Relaxed structures from a DFT study of C on In's site at the In core of the 30° Shockley partial in InP (F-43m)

They can include metastable forms and reference structures, such as a clean host or a free molecule. Learned potentials proposed many of the starting structures, and made any amorphous part.

The defect in the dipole's cell (CIn287P288, charge +3), relaxed in r2SCAN:
576
Lattice="22.3452 -20.4671 0.9988 21.172 20.4671 -0.9253 0 0 16.707" pbc="T T T"
P 13.005 9.791 -0.405
P 27.514 9.78 -0.253
In 29.918 10.62 -0.347
In 15.425 10.655 -0.293
P 15.445 13.234 -0.289
In 17.967 3.84 -0.151
P 17.892 6.393 -0.227
P 25.141 6.377 -0.189
In 20.309 7.232 -0.189
In 27.537 7.233 -0.245
P 20.28 9.788 -0.209
In 22.694 10.632 -0.201
P 22.695 13.188 -0.167
In 25.103 14.036 -0.199
In 17.881 14.054 -0.189
P 22.811 2.967 -0.102
In 25.205 3.827 -0.125
P 17.94 16.619 -0.109
P 25.124 16.59 -0.119
In 20.375 17.476 -0.073
In 15.863 0.44 0.039
In 22.966 0.416 0.031
P 13.525 -0.484 0.143
In 20.712 -2.982 0.174
In 28.025 -2.972 0.246
In 13.552 -3.039 0.294
P 30.533 -7.221 0.397
P 32.999 -3.739 0.397
In 11.18 -6.572 0.483
In 32.949 -6.342 0.489
P 11.229 -4.058 0.495
P 8.745 -7.306 0.617
In 6.346 -3.016 0.737
In 35.433 -2.968 0.851
P 6.38 -0.451 0.869
In 4.046 0.464 0.985
P 42.885 -0.428 1.07
In 40.483 0.436 1.113
P 4.402 2.998 1.242
P 35.645 -0.426 1.279
In 6.857 3.826 1.305
P 6.918 6.385 1.421
In 35.953 3.94 1.53
P 9.969 -0.642 1.634
P 35.977 6.468 1.561
In 9.357 7.196 1.618
P 11.892 2.917 1.72
P 33.556 3.125 1.731
In 31.164 7.237 1.673
P 31.148 9.785 1.714
In 11.791 10.657 1.666
In 14.302 3.823 1.847
P 14.243 6.382 1.765
P 28.767 6.389 1.83
In 16.663 7.238 1.847
P 16.644 9.803 1.809
In 26.308 10.632 1.843
In 28.799 3.844 1.909
P 21.523 6.381 1.908
In 23.93 7.229 1.901
P 23.902 9.783 1.886
In 19.068 10.639 1.875
P 19.081 13.201 1.903
P 26.304 13.184 1.876
In 21.501 14.048 1.928
P 19.186 2.979 1.959
P 26.425 2.967 1.965
In 21.594 3.827 1.976
P 21.552 16.608 2.013
In 23.969 17.468 1.994
P 31.34 -0.453 2.078
P 24.223 -0.437 2.112
In 12.242 0.404 2.145
In 19.362 0.43 2.139
In 26.622 0.422 2.071
In 21.934 -16.616 2.239
P 16.961 -0.426 2.188
In 33.568 0.661 2.184
P 19.514 -17.481 2.282
P 22.001 -14.06 2.329
In 24.422 -13.21 2.339
In 22.006 -6.385 2.34
P 21.946 -3.83 2.265
In 17.109 -2.98 2.3
In 24.358 -2.99 2.274
In 17.217 -13.17 2.399
P 24.445 -10.65 2.372
P 17.21 -10.625 2.425
In 19.621 -9.781 2.375
In 26.867 -9.811 2.42
P 19.594 -7.229 2.358
P 26.862 -7.247 2.39
In 14.757 -6.405 2.445
P 14.715 -3.85 2.408
P 29.248 -3.838 2.369
In 31.668 -2.993 2.428
In 29.281 -6.406 2.468
In 9.962 -3.108 2.477
P 31.724 -10.69 2.562
In 12.379 -9.824 2.559
P 12.362 -7.278 2.605
P 34.163 -7.225 2.602
In 7.537 -6.448 2.714
In 36.599 -6.421 2.818
P 7.559 -3.896 2.776
In 7.808 0.42 2.805
P 36.668 -3.854 2.911
In 39.112 -3.015 3.005
P 2.941 -0.438 3.087
In 0.551 0.437 3.133
P 39.36 -0.461 3.226
In 37.012 0.427 3.314
P 8.128 2.92 3.379
P 37.118 2.987 3.564
In 10.588 3.715 3.747
P 10.579 6.302 3.729
In 34.782 7.296 3.665
In 32.339 4.007 3.811
P 32.356 6.517 3.795
In 12.996 7.202 3.836
P 13.002 9.78 3.773
In 29.938 10.635 3.818
In 27.554 7.244 3.923
P 27.53 9.793 3.918
In 15.428 10.625 3.899
P 15.455 13.193 3.918
P 15.529 2.971 3.973
P 30.019 2.984 3.984
In 17.952 3.825 4.031
In 25.213 3.827 4.049
P 17.883 6.386 3.952
P 25.156 6.38 3.984
In 20.302 7.23 3.99
P 20.279 9.79 3.968
In 22.695 10.639 3.976
P 22.706 13.2 4.01
In 17.881 14.033 4.002
In 25.119 14.054 3.978
P 22.821 2.971 4.072
P 17.942 16.595 4.099
P 25.177 16.615 4.059
In 20.367 17.458 4.119
P 27.748 -0.461 4.219
P 20.609 -0.431 4.213
In 15.672 0.425 4.24
In 23.005 0.422 4.196
In 30.101 0.427 4.159
P 23.118 -17.476 4.325
In 25.547 -16.618 4.336
In 20.731 -2.984 4.349
In 18.347 -16.602 4.387
P 25.623 -14.061 4.432
In 20.812 -13.197 4.427
P 23.212 -7.24 4.438
In 18.388 -6.386 4.449
P 18.33 -3.833 4.382
P 25.571 -3.849 4.385
In 27.984 -3.01 4.428
P 13.23 -0.437 4.37
P 18.398 -14.05 4.47
In 28.05 -13.22 4.502
P 28.086 -10.656 4.519
P 20.818 -10.641 4.462
In 16.012 -9.784 4.525
In 23.234 -9.798 4.458
P 15.984 -7.239 4.518
In 25.629 -6.408 4.467
In 13.481 -2.987 4.475
P 13.609 -10.641 4.621
In 30.513 -9.818 4.633
P 30.528 -7.238 4.573
P 32.985 -3.761 4.561
In 11.119 -6.362 4.667
In 32.947 -6.358 4.668
P 11.062 -3.773 4.687
P 8.743 -7.279 4.789
In 6.429 -3.01 4.908
In 35.441 -3.009 4.992
P 6.708 -0.447 4.999
In 4.258 0.42 5.137
P 42.877 -0.449 5.283
In 40.51 0.439 5.35
In 33.549 0.672 5.33
P 35.783 -0.467 5.39
P 4.431 2.974 5.411
In 6.876 3.804 5.464
P 6.925 6.369 5.586
In 35.975 3.931 5.657
P 35.986 6.463 5.735
In 9.358 7.19 5.788
In 11.79 10.65 5.843
P 11.84 2.882 5.927
P 33.57 3.135 5.858
P 14.228 6.358 5.948
In 31.137 7.305 5.903
P 31.139 9.838 5.914
In 14.273 3.791 6.036
P 28.76 6.4 6.012
In 16.652 7.222 6.031
P 16.64 9.789 6.003
In 26.311 10.625 6.016
P 19.194 2.98 6.132
P 26.419 2.969 6.148
In 28.793 3.853 6.053
P 21.529 6.379 6.082
In 23.937 7.225 6.072
P 23.905 9.779 6.059
In 19.065 10.63 6.057
P 19.083 13.194 6.094
P 26.3 13.175 6.055
In 21.502 14.046 6.108
P 31.439 -0.407 6.239
In 21.602 3.825 6.151
P 21.556 16.606 6.199
In 23.973 17.476 6.161
P 16.988 -0.431 6.287
P 24.175 -0.445 6.321
In 19.385 0.43 6.278
In 26.555 0.421 6.299
In 21.934 -16.611 6.425
P 19.518 -17.476 6.466
P 22.003 -14.056 6.51
In 24.42 -13.201 6.519
P 24.445 -10.644 6.55
P 19.588 -7.23 6.544
In 21.999 -6.391 6.524
P 14.719 -3.851 6.536
P 21.933 -3.836 6.454
P 29.252 -3.833 6.539
In 17.113 -2.983 6.458
In 24.341 -2.998 6.458
In 17.224 -13.17 6.57
P 17.21 -10.624 6.61
In 19.621 -9.782 6.556
In 26.868 -9.808 6.6
P 26.862 -7.244 6.566
In 14.767 -6.403 6.605
In 29.283 -6.404 6.64
In 31.667 -2.961 6.579
In 12.106 0.397 6.565
P 31.723 -10.698 6.739
In 12.381 -9.81 6.701
P 12.367 -7.269 6.699
P 34.158 -7.235 6.782
In 7.538 -6.472 6.905
In 9.929 -3.109 6.917
In 36.592 -6.425 7.002
P 7.531 -3.923 6.996
P 36.646 -3.854 7.094
In 39.09 -3.012 7.192
P 2.965 -0.428 7.2
In 7.671 0.436 7.23
In 0.566 0.434 7.296
P 39.298 -0.452 7.426
In 36.948 0.478 7.498
P 8.085 2.956 7.581
P 9.928 -0.635 7.74
P 37.108 3.015 7.731
In 34.778 7.311 7.83
In 10.558 3.736 7.944
P 10.571 6.317 7.91
In 32.338 3.943 7.95
P 32.371 6.469 7.969
In 12.994 7.208 8.014
P 13.003 9.786 7.952
In 29.922 10.619 8.03
P 15.557 2.974 8.146
P 17.893 6.392 8.129
In 27.543 7.237 8.106
P 20.283 9.786 8.146
P 27.517 9.783 8.102
In 15.424 10.646 8.085
P 15.444 13.223 8.117
P 30.002 3.008 8.152
In 17.968 3.839 8.203
In 25.209 3.824 8.232
P 25.147 6.375 8.167
In 20.311 7.23 8.164
In 22.697 10.629 8.151
P 22.698 13.185 8.188
In 17.878 14.049 8.184
In 25.106 14.033 8.155
P 25.127 16.587 8.238
In 30.157 0.471 8.285
P 22.815 2.967 8.256
P 17.931 16.615 8.289
In 20.366 17.473 8.302
P 20.566 -0.426 8.408
P 27.804 -0.45 8.386
In 15.867 0.441 8.393
In 22.973 0.417 8.405
P 23.126 -17.479 8.504
In 25.557 -16.622 8.502
In 20.716 -2.979 8.533
P 13.527 -0.482 8.496
In 18.353 -16.602 8.569
P 18.399 -14.051 8.647
P 25.625 -14.064 8.602
In 20.813 -13.197 8.607
P 20.821 -10.642 8.64
In 23.236 -9.797 8.638
P 23.217 -7.24 8.616
In 18.374 -6.38 8.631
In 25.633 -6.403 8.643
P 18.308 -3.826 8.564
P 25.576 -3.843 8.561
In 13.554 -3.037 8.65
In 27.987 -3.005 8.596
In 28.056 -13.234 8.671
P 28.085 -10.666 8.695
In 15.997 -9.779 8.702
P 15.965 -7.229 8.701
P 30.519 -7.245 8.748
P 32.958 -3.769 8.724
P 13.583 -10.614 8.798
In 30.511 -9.826 8.809
In 11.182 -6.57 8.842
In 32.934 -6.365 8.84
P 11.231 -4.056 8.851
P 8.748 -7.306 8.981
In 6.349 -3.02 9.091
In 35.402 -3.026 9.171
P 6.382 -0.455 9.227
In 4.049 0.462 9.349
P 35.683 -0.462 9.543
P 42.865 -0.43 9.47
In 40.457 0.429 9.556
P 4.402 2.996 9.601
In 6.858 3.826 9.661
In 35.98 3.936 9.831
P 6.918 6.385 9.779
P 35.98 6.463 9.9
P 9.972 -0.642 9.985
In 33.519 0.654 9.95
P 33.568 3.132 10.04
In 9.357 7.196 9.975
In 11.792 10.657 10.021
P 11.892 2.918 10.073
P 14.243 6.382 10.12
In 31.17 7.234 10.102
P 31.151 9.782 10.106
In 14.302 3.823 10.201
In 28.791 3.868 10.233
P 28.765 6.407 10.194
In 16.665 7.234 10.206
P 16.648 9.798 10.177
P 23.904 9.782 10.238
In 19.071 10.636 10.232
In 26.309 10.631 10.198
P 26.307 13.183 10.23
P 19.186 2.977 10.314
P 26.428 2.967 10.328
In 21.594 3.825 10.332
P 21.524 6.379 10.261
In 23.931 7.228 10.252
P 19.087 13.197 10.267
In 21.506 14.045 10.284
P 31.359 -0.445 10.425
P 21.557 16.604 10.375
In 23.973 17.467 10.35
P 16.96 -0.427 10.544
P 24.233 -0.434 10.498
In 12.243 0.406 10.498
In 19.361 0.428 10.499
In 26.636 0.422 10.491
In 21.933 -16.619 10.604
P 21.948 -3.829 10.626
In 24.36 -2.988 10.641
P 19.51 -17.485 10.651
P 21.997 -14.063 10.691
In 17.221 -13.173 10.742
In 24.419 -13.212 10.697
P 24.442 -10.652 10.729
In 19.621 -9.782 10.729
P 19.594 -7.229 10.715
P 26.856 -7.248 10.744
In 22.007 -6.385 10.699
P 29.229 -3.84 10.715
In 17.11 -2.98 10.658
In 31.643 -3.001 10.749
P 17.21 -10.628 10.778
In 26.864 -9.812 10.774
In 14.758 -6.406 10.804
In 29.275 -6.41 10.814
P 14.716 -3.85 10.765
In 9.964 -3.107 10.832
P 31.723 -10.689 10.922
In 12.381 -9.825 10.926
P 12.363 -7.279 10.966
P 34.155 -7.224 10.958
In 7.539 -6.447 11.074
P 7.562 -3.896 11.131
In 36.571 -6.367 11.199
In 7.817 0.422 11.156
P 36.586 -3.772 11.321
In 39.053 -2.993 11.375
P 2.94 -0.439 11.452
In 0.55 0.436 11.509
P 39.15 -0.427 11.634
In 36.755 0.489 11.747
P 8.133 2.923 11.733
P 37.09 3.012 11.911
In 34.78 7.249 12.022
In 10.592 3.718 12.101
P 10.583 6.306 12.085
P 13.004 9.787 12.128
In 32.373 3.816 12.206
P 32.393 6.363 12.183
In 12.999 7.208 12.19
In 29.934 10.638 12.192
P 15.527 2.969 12.327
P 29.993 3.014 12.334
P 17.885 6.381 12.306
P 25.15 6.383 12.341
In 20.303 7.227 12.343
In 27.544 7.249 12.285
P 20.284 9.786 12.322
P 27.526 9.796 12.278
In 15.424 10.646 12.253
In 22.697 10.636 12.329
P 15.448 13.222 12.273
In 25.123 14.052 12.331
P 22.82 2.97 12.428
In 17.951 3.821 12.385
In 25.211 3.832 12.406
P 22.713 13.196 12.363
In 17.88 14.05 12.353
P 17.926 16.614 12.445
P 25.185 16.613 12.411
In 30.272 0.504 12.547
In 20.356 17.465 12.468
P 20.608 -0.435 12.574
P 27.895 -0.425 12.607
In 15.667 0.424 12.594
In 23.002 0.421 12.566
P 23.121 -17.476 12.688
In 18.345 -16.603 12.749
In 25.549 -16.615 12.694
P 18.328 -3.841 12.738
P 25.605 -3.826 12.747
In 20.729 -2.988 12.708
P 13.226 -0.439 12.724
P 18.383 -14.054 12.826
P 25.623 -14.057 12.789
In 20.802 -13.195 12.785
P 20.817 -10.64 12.818
In 23.236 -9.79 12.815
P 23.225 -7.23 12.795
In 18.383 -6.395 12.806
In 25.645 -6.389 12.826
In 13.479 -2.989 12.831
In 28.022 -2.979 12.797
In 28.05 -13.215 12.858
P 28.085 -10.649 12.875
In 16.004 -9.806 12.881
P 15.98 -7.257 12.874
P 30.518 -7.229 12.926
P 32.922 -3.774 12.891
P 13.604 -10.682 12.979
In 30.51 -9.811 12.99
In 11.118 -6.364 13.026
In 32.934 -6.369 13.021
P 11.061 -3.775 13.043
P 8.741 -7.277 13.153
In 6.433 -3.006 13.26
P 6.719 -0.445 13.35
In 35.268 -2.844 13.369
In 4.273 0.424 13.486
P 42.817 -0.438 13.631
In 40.432 0.444 13.7
P 4.439 2.978 13.764
In 6.882 3.811 13.817
P 35.119 -0.157 13.878
P 6.931 6.376 13.939
In 35.895 3.779 14.033
P 35.924 6.339 14.095
In 9.363 7.2 14.142
C 33.534 0.729 14.188
P 33.555 2.568 14.225
In 11.796 10.665 14.197
P 11.842 2.883 14.281
P 14.229 6.36 14.301
In 31.161 7.248 14.253
P 16.645 9.789 14.345
P 31.146 9.79 14.264
In 14.274 3.793 14.39
In 28.782 3.865 14.424
P 21.524 6.379 14.436
P 28.759 6.405 14.367
In 16.653 7.223 14.38
In 23.93 7.228 14.427
P 23.9 9.78 14.414
In 19.068 10.632 14.405
In 26.306 10.626 14.373
P 19.088 13.195 14.435
P 26.298 13.176 14.411
P 31.939 -0.142 14.513
P 19.191 2.977 14.486
P 26.417 2.967 14.5
In 21.598 3.826 14.505
In 21.507 14.046 14.455
P 21.562 16.606 14.536
In 23.977 17.477 14.506
P 16.979 -0.437 14.64
In 19.373 0.427 14.63
P 24.211 -0.44 14.672
In 26.605 0.419 14.652
P 19.507 -17.473 14.826
In 21.929 -16.603 14.779
P 21.942 -3.838 14.809
In 17.107 -2.989 14.812
In 24.354 -2.994 14.816
P 22.003 -14.047 14.865
In 17.17 -13.233 14.928
In 24.424 -13.185 14.873
P 24.462 -10.623 14.904
In 19.6 -9.806 14.911
P 19.583 -7.248 14.898
P 26.908 -7.195 14.922
In 21.997 -6.396 14.878
P 14.715 -3.861 14.889
P 29.36 -3.714 14.902
In 12.105 0.398 14.92
P 17.186 -10.674 14.964
In 26.887 -9.771 14.954
In 14.762 -6.414 14.959
In 29.335 -6.321 14.998
In 31.81 -2.821 14.956
P 31.729 -10.686 15.092
In 12.379 -9.831 15.054
P 12.364 -7.287 15.051
P 34.16 -7.215 15.133
In 7.531 -6.462 15.259
In 36.575 -6.34 15.328
In 9.928 -3.107 15.272
P 7.529 -3.915 15.35
P 36.598 -3.739 15.402
In 39.068 -2.971 15.526
P 2.969 -0.426 15.537
In 0.573 0.439 15.615
In 7.676 0.439 15.583
P 39.15 -0.407 15.747
In 36.755 0.515 15.886
P 8.088 2.959 15.934
P 9.929 -0.634 16.096
P 37.086 3.029 16.128
In 34.763 7.27 16.186
In 10.56 3.739 16.297
In 32.383 3.771 16.285
P 10.574 6.32 16.262
P 32.391 6.337 16.285
In 12.996 7.212 16.366
P 15.557 2.974 16.5
P 29.995 3.006 16.505
In 30.319 0.492 16.597
P 27.914 -0.42 16.708
P 23.131 -17.475 16.848
In 25.56 -16.615 16.85
P 20.561 -0.429 16.752
In 18.336 -16.595 16.924
P 18.305 -3.833 16.914
P 25.61 -3.825 16.912
P 25.63 -14.056 16.952
P 18.387 -14.048 17.004
In 20.804 -13.193 16.958
In 28.061 -13.224 17.021
P 28.093 -10.653 17.046
P 20.822 -10.639 16.992
In 23.239 -9.789 16.989
P 23.231 -7.231 16.967
In 18.368 -6.389 16.982
In 25.649 -6.387 16.995
P 13.577 -10.649 17.147
In 15.988 -9.798 17.054
P 15.96 -7.245 17.052
In 30.517 -9.807 17.159
